Si2CN4 in Aea2, orthorhombic ((010) biaxial strain, ε = -4.5%) was studied in r2SCAN, where its m_e* equals 0.78 mₑ.
In the lab, unstrained SnO2 (P42/mnm) shows an electron mass of 0.3 m_e (density-of-states). Within r2SCAN+rVV10, rutile SnO2 in P42/mnm (+1.5% biaxial strain in the (100) plane) is found to have a m_e* of 0.21 mₑ.
Within PBEsol, Ca2BiNbO6 in C2/m, monoclinic (ε = -3% along [010], all other strain components zero) (remark: doubtful) is found to have a m_e* of 0.47 mₑ.
TlHBr2 in I4/mcm (+1.5% shear strain between [110] and [001]) was studied in LDA, where its m_e* equals 0.31 mₑ.
MgZrO3 in P4mm, tetragonal was studied in MS2, where its m_e* equals 0.45 mₑ.
Within PBEsol, MgSc2Se2Te2 in C2, monoclinic (in the MgAl2Se2Te2 lattice) is found to have a m_e* of 1.36 mₑ.
Within r2SCAN+D3(BJ), Hf2SnS4Se2 in P3m1, trigonal (at 0.5 GPa) is found to have a m_e* of 0.48 mₑ.
Within r2SCAN, half-Heusler HfPtPb in F-43m, cubic is found to have a m_e* of 0.73 mₑ.
Experimentally, unstrained WO3 (P21/c) has an electron mass of 0.9 m_e (298 K, approximate value). tetragonal WO3 in P4/ncc (+0.75% uniaxial strain along [001]) was studied in WC, where its m_e* equals 0.25 mₑ.
Within rVV10, C5H5BrClN in Pca21, orthorhombic (at 2 GPa) is found to have a m_e* of 2.74 mₑ.
Within PBEsol, ordered Si0.1Ge0.9 in I-4m2, tetragonal (remark: doubtful: the gap is so narrow that the bands may be inverted) is found to have a m_e* of 0.12 mₑ.
Within SCAN, perovskite MgGeO3 in Pnma is found to have a m_e* of 0.40 mₑ.